Simulation summary

(010) SiGe2N4 surface (P2_1/m, #11), slab thickness = 6.0 Å by HSE06@PBE → calculated smallest direct gap 2.675 eV
(010) K2BeO2 surface (P2_1/c, #14), slab thickness = 8.6 Å by HSE06 hybrid DFT → calculated smallest direct gap 3.207 eV
(001) pyrite-type GeN2 surface (Pa-3, #205), slab thickness = 9.4 Å by HISS → calculated smallest direct gap 3.433 eV
Ge2Bi2Se5 (Cm, #8) by HSE06 hybrid DFT → calculated smallest direct gap 0.756 eV, hole mass (harmonic mean over directions) 0.417 m_e
KLiCu2Cl4 (I222, #23) by HSE06 hybrid DFT → calculated smallest direct gap 4.542 eV
(11-20) RbLaSe2 surface (R-3m, #166), slab thickness = 17.6 Å by HSEsol → calculated smallest direct gap 2.703 eV
(11-20) CsBiSTe surface (R3m, #160), slab thickness = 13.0 Å by HLE17 → calculated smallest direct gap 2.044 eV
InAl3As2Sb2 (P3m1), (11-20) surface, 10.6 Å film by HSE06 hybrid DFT → calculated smallest direct gap 1.571 eV
(101) BaMg2Bi2 surface (I4/mmm, #139), slab thickness = 4.4 Å by DFT (PBEsol) → calculated smallest direct gap 0.587 eV
SrMgGe (Pnma), (001) surface, 8.5 Å film by HISS → calculated smallest direct gap 0.431 eV
HgZnS2 (Pna2_1, #33) by HISS → calculated smallest direct gap 2.160 eV
TiSiC2 (Pmc21), (010) surface, 11.9 Å film by r2SCAN meta-GGA → calculated smallest direct gap 0.527 eV
ramsdellite TiO2 (Pnma), (100) surface, 18.8 Å film by HSE06 hybrid DFT → calculated smallest direct gap 4.341 eV; vs lab value: bulk TiO2 (anatase, I41/amd): smallest direct gap = 3.5 eV
InGa5Se2S4 (Cm, #8) by HSE12 → calculated smallest direct gap 2.430 eV, hole mass (harmonic mean over directions) 0.462 m_e
BaPbF6 (R-3), (11-20) surface, 7.4 Å film by sX-LDA → calculated smallest direct gap 5.632 eV
Rb2ZrBr6 (Fm-3m, #225) by HISS → calculated smallest direct gap 4.454 eV
(100) Rh2O3(II)-type Ga2O3 surface, slab thickness = 3.7 Å by HSE06 hybrid DFT → calculated smallest direct gap 3.616 eV; vs lab value: bulk Ga2O3 (β, C2/m): smallest direct gap = 4.9 eV (ARPES)
(110) Sr3BeN2O surface (P4/mmm, #123), slab thickness = 7.9 Å by HISS → calculated smallest direct gap 2.160 eV
In2SeS (Imm2, #44), atomically thin sheet, 2-layer by r2SCAN+D3(BJ) → calculated smallest direct gap 1.698 eV
(010) Ga2PAs surface (P2_1/m, #11), slab thickness = 9.8 Å by HSE06 hybrid DFT → calculated smallest direct gap 1.536 eV; vs lab value: GaP0.5As0.5 (alloy, F-43m): smallest direct gap = 2.04 eV (polycrystal, 1e+17 carriers per cm³, 300 K, electroreflectance)
plattnerite (PbO2), (100) face, slab thickness = 7.5 Å by HSE06 hybrid DFT → calculated smallest direct gap 1.646 eV
Al2BP3 (Imm2) by HSE06 hybrid DFT → calculated smallest direct gap 1.866 eV
TiFeCoGa (F-43m) by HISS → calculated smallest direct gap 1.502 eV
Hf2ZrSnS8 (Pm, #6) by HSE03 → calculated smallest direct gap 1.790 eV